First-principles data

[r2SCAN meta-GGA] a-InGaZnO (In:Ga:Zn = 1:3:2), Ga atom (bonded to 4 O; 3.75 Å from the defect) at an O vacancy holding one H (charge -1; as H on metal; the missing O was bonded to 2 Ga and 1 Zn; nearest metals Ga at 1.6 Å, Zn at 1.7 Å, Ga at 1.9 Å, Ga at 2.9 Å and Zn at 3.4 Å) (remark: such values missed their lab check; a learned potential made the glass; it may ionize in a larger cell; metals trap two of the electrons, and in HSE06 such forms are almost never as stable as charge +1): ⁷¹Ga C_Q = 20.7 MHz, electric field gradient asymmetry parameter = 0.07
[r2SCAN on HSE06 geometries] monoclinic HfO2 (P21/c), Ca on Hf's site next to Sn on Hf's site, charge -1, spin 1/2, about C1 symmetry, nucleus: Sn with 6 O at 2.00 to 2.13 Å, part of the defect, 2.0 Å from the atom with the most spin (remark: this charge is never the stable one; the isotropic part lacks core polarization): isotropic ¹¹⁹Sn hyperfine coupling constant A_iso = 123 MHz, ¹¹⁹Sn dipolar hyperfine coupling T (A∥ = a_iso + 2T) = 5.23 MHz
[binary-encounter-Bethe (BEB) theory on G0W0 levels//ωB97X-D3(BJ)] gaseous HBr, name: hydrogen bromide (remark: not checked against measurements): total ionisation cross section σ_ion for 12 eV electrons = 0.104 Å², total ionisation cross section σ_ion for 15 eV electrons = 0.851 Å², total ionisation cross section σ_ion for 20 eV electrons = 2.08 Å², total ionisation cross section σ_ion for 30 eV electrons = 3.58 Å², total ionisation cross section σ_ion for 50 eV electrons = 4.58 Å², total ionisation cross section σ_ion for 70 eV electrons = 4.65 Å²
[r2SCAN+rVV10] orthorhombic (Pca2_1) Hf₀.₅Zr₀.₅O₂(001) ferroelectric capacitor with Ti-terminated TiN(111) electrodes at zero bias, 8 cation planes thick, ordered alloy, rock-salt TiN strained to fit the film, abrupt single-domain model, polarization counted from cubic fluorite, polarized from bottom to top, with one added H atom between cation planes 7 and 8 from the bottom, one per 79 Å², neutral cell, planes counted from the interface that the polarization points away from (remark: not checked against measurements; the film became distorted at an interface): mean net Bader charge on the cations of cation layer 1 = 2.19 e, mean net Bader charge on the cations of cation layer 2 = 2.67 e, mean net Bader charge on the cations of cation layer 3 = 2.67 e, mean net Bader charge on the cations of cation layer 4 = 2.67 e, mean net Bader charge on the cations of cation layer 5 = 2.67 e, mean net Bader charge on the cations of cation layer 6 = 2.64 e
[r2SCAN+rVV10 with HSE06 band edges] ordered AlSb₀.₇₅As₀.₂₅ (P-43m), Al-site K (K_Al), ordered alloy, under the most favorable growth conditions for the defect, Δμ_K = -1.21 eV and Δμ_Al = -0.43 eV relative to the elemental phases (remark: not converged with the cell's size; not checked against measurements): E_form at the VBM (q = +2) = 3.17 eV, E_form at the VBM (q = +1) = 3.08 eV, E_form at the VBM (q = 0) = 3.34 eV, E_form at the VBM (q = -1) = 3.85 eV, E_form at the VBM (q = -2) = 4.78 eV, defect formation energy with EF halfway between the VBM and CBM = 3.14 eV
[r2SCAN molecular dynamics] bare W(100), one impact of a neutral 8 eV He atom, incident along the normal, on a line that passes 1.29 Å from W at the top and 1.64 Å from W at the top, slab at 0 K, depths below the host's highest atom, negative above it (remark: one trajectory, not a mean): depth of the incident particle at 0.7 fs = -3.27 Å, depth of the incident particle at 4 fs = -2.62 Å, depth of the incident particle at 7.4 fs = -1.97 Å, depth of the incident particle at 10.9 fs = -1.33 Å, depth of the incident particle at 14.9 fs = -0.70 Å, depth of the incident particle at 20.6 fs = -0.25 Å
[rev-vdW-DF2] As in place of one Ni atom 1.7 Å below the ferromagnetic Ni(100) surface: vertical offset of As above the highest atoms of the clean substrate = -1.65 Å, As offset from the lattice site = 0.04 Å, shortest As–Ni distance = 2.45 Å, AIM atomic charge q_As = 0.02 e, change in slab magnetic moment = -2.8 μ_B, Δr_max (host atoms) = 0.05 Å
[TASK on r2SCAN geometries] rutile GeO2 (P42/mnm) with W on 4.17% of the Ge sites (1.5×10²¹ cm⁻³), periodic array of neutral dopants, at the undoped r2SCAN lattice, site symmetry mmm, no spin-orbit coupling (remark: not checked against measurements; another form is close in energy, and other methods may prefer it): calculated mean energy of the lowest majority-spin W d level in the gap above the valence band edge = 1.94 eV, calculated bottom of the lowest majority-spin W d level in the gap (above the valence band edge) = 1.93 eV, calculated lowest majority-spin W d defect level in the band gap, top relative to the VBM = 1.95 eV, filling of the lowest spin-majority W d state in the bandgap = 100 %, share on W of the lowest majority-spin W d level in the gap = 78 %
[r2SCAN-D4//ωB97X-D3(BJ)] pre-reaction complex of the gas-phase protolysis W(OH)₂Cl₃ + H₂O → W(OH)₃Cl₂ + HCl, in the doublet electronic state (remark: not checked against measurements; strong spin-orbit coupling is left out): relative enthalpy at 298 K (vs. separated reactants) = -68.8 kJ/mol
[harmonic transition-state theory on optB88-vdW//rev-vdW-DF2] the reaction SiH3CH3* → CH3* + SiH3* on Si-terminated Mo3Si(110) precovered with 8.9 Cl per nm², 1.35 nm² cell (remark: the same calculation in rev-vdW-DF2 missed its lab check on clean surfaces' barriers; the layer rearranges into a higher form than its reference, and a lower one may exist): lg(k_fwd/s⁻¹) at 200 °C = -23.1, lg(k_fwd/s⁻¹) at 300 °C = -17.5, lg(k_fwd/s⁻¹) at 400 °C = -13.5, log10 kb (s⁻¹ per site, unit coverages) at 300 °C = 0.9, log10 of the reactive sticking probability at 300 °C, assuming no blocking by the layer = -30.2
[r2SCAN ΔSCF on HSE06 geometries] GeO2 on Ge(001) (model 2), Ge atom (bonded to 5 O at 1.78 to 1.88 Å; 1.9 Å from the defect's centre; 5.0 Å into the amorphous GeO2 from the interface) at an O dangling bond (backed by one Ge) (charge -1; 4.4 Å into the amorphous GeO2 from the interface) in a stack (remark: atoms' shifts narrowly missed their lab check; one small model of the interface; includes this model's interface dipole): Ge 2p core-level binding-energy shift ΔEB from the average peak position inside the pristine germanium = 1.07 eV
[rev-vdW-DF2] amorphous InGaZnO₄ surface model (OH coverage = 6.9 nm⁻²), band of the bend of OH bonded to Al and In (the higher in wavenumber of 2 such; one mode per cell) at the reacting site before the step O-AlCl2* + H2O → O-AlCl(OH)* + HCl (earlier: AlCl3 monomer binds at O-H and loses Cl as HCl), simulation cell of 1.2 nm² (remark: such values missed their lab check in r2SCAN+rVV10; one small patch, and a learned potential made the glass): ν̃_harm = 1168 cm-1
[HSE06 on r2SCAN geometries] amorphous In-Zn-O with In:Zn = 2:1, O atom (bonded to 4 In at 2.11 to 2.25 Å), quenched structure 3, no defects (remark: such values missed their lab check; a learned potential made the glass): ¹⁷O C_Q = -2.01 MHz
[PBEsol at r2SCAN's lattice] ordered Hf₀.₅Zr₀.₅O₂ (Pc), La–N complex (La_Zr–N_O), polar orthorhombic phase, alternating Hf and Zr (001) planes, +2 charge state, 3-fold coordinated O site, C1 symmetry: mean separation of the defect's nitrogen atom from 2 neighbouring oxygen atoms = 1.459 Å
[HISS] anatase (titania), vacant Ti site (Va_Ti), total spin moment of 0 μB in the -2 charge state and 1 μB in the -3 charge state, with a metastable structure in the -2 charge state (remark: one charge is never the lowest (negative U); a lower electronic state was found; one vibration describes it poorly; the carrier changes its orbital on the way; the host also self-traps holes; from an extrapolated curve; such barriers missed their lab check, and real ones can be far lower): Marcus barrier for hole capture in charge state -3 = 0.25 eV
[r2SCAN on r2SCAN+rVV10 geometries] bare (0001)-oriented slab of hexagonal La₂O₃, intact adsorbed HfCp(NMe2)3, surface coverage 0.83 nm⁻²: vacuum-level shift upon adsorption (vs. the adsorbate-free surface) = -0.08 eV
[HSE06 on r2SCAN geometries] amorphous Ga-Zn-O with Ga:Zn = 2:1, O atom (bonded to 3 Ga; 3.51 Å from the defect) at an O vacancy holding one H (charge -1; as H on metal; the missing O was bonded to 3 Ga; nearest metals Ga at 1.7 Å, Ga at 1.8 Å, Ga at 2.2 Å, Zn at 2.9 Å and Ga at 3.1 Å) (remark: such values missed their lab check; a learned potential made the glass; metals trap two of the electrons): ¹⁷O C_Q = 6.08 MHz
[LAK on r2SCAN geometries] amorphous In-Zn-O with In:Zn = 5:1, O atom (bonded to 3 In; 2.69 Å from the defect) at interstitial H (charge -1; as H on metal; nearest metals Zn at 1.7 Å, In at 2.2 Å, In at 2.4 Å, Zn at 3.1 Å and In at 3.1 Å) (remark: such values missed their lab check; a learned potential made the glass; usually not the lowest form at this charge; includes a lasting rearrangement of the glass): ¹⁷O C_Q = 4.91 MHz
[optB88-vdW//rev-vdW-DF2] elementary step Ta(CH₃O)₄(NH₃)(ad) → Ta(CH₃O)₃(NH₃)(ad) + CH₃O(ad) on ε-TaN(10-11) terminated by N atoms (remark: this method puts whole depositions too far uphill): ΔrE for separately adsorbed species = -0.49 eV
[r2SCAN meta-GGA] titanium disilicide (TiSi₂) (Fddd), Cd diffusion by exchange with a vacancy, substitutional on the Si site, paired with V_Si, lattice parameters a < b < c: net atomic charge of Cd from Bader analysis, lowest-energy state = -0.16 e, Cd magnetic moment in the lowest-energy configuration = 0 μ_B, relaxation volume in the lowest-energy state = 8.8 Å^3, shortest Cd-Ti distance in the lowest-energy state = 2.65 Å, shortest Cd-Si distance in the lowest-energy state = 2.71 Å
[r2SCAN+rVV10 with HSE06 band edges] rhombohedral bismuth(III) telluride (R-3m), Bi-site Mg (Mg_Bi), optimal growth conditions for doping, Mg at -1.96 eV and Bi at -0.54 eV on a chemical-potential scale where the pure elements are 0 (remark: not checked against measurements): E_form at the VBM (q = +1) = 1.25 eV, E_form at the VBM (q = -1) = 0.67 eV, defect formation energy with EF halfway between the VBM and CBM = 0.24 eV
[RPBE//rev-vdW-DF2] SiH₃CH₃(ads) → SiH₂CH₃(ads) + H(ads) on Si-terminated PtSi(011), axes b < a < c, at an Pt precoverage of 17.7 nm⁻², A = 1.58 nm² (remark: no saddle was found on the path; the top lies below the separated reactants or products): barrier along the proposed path, relative to the gas-phase reactant = 0.20 eV, adsorbate-induced change in the proposed pathway's maximum energy with respect to the clean surface (gas reference) = -0.39 eV
[vdW-DF2] WCl₅ adsorbed on bare Ti-terminated TiN(111), coverage 1.08 per nm², reacted: split into W (on Ti) and 5 × Cl (on Ti), 5 W-Cl bonds opened (remark: the same calculation in r2SCAN+rVV10 missed its lab check; other products may be lower): reactive adsorption energy E_ads vs. gas-phase adsorbate (more negative = stronger binding) = -10.70 eV
[DLPNO-CCSD(T)/CBS//B3LYP-D4 plus ωB97M-V/SMD solvation with no outer waters and a literature proton hydration energy] reaction [Au(C₂HO₄)(H₂O)](aq) ⇌ [Au(C₂O₄)(H₂O)]⁻(aq) + H⁺(aq), ligand, in any protonation state: oxalate (remark: the same calculation in ωB97M-V/SMD missed its lab check; the method's mean absolute error on like measurements is 4.4 log units): pK_a at 25 °C = 4.4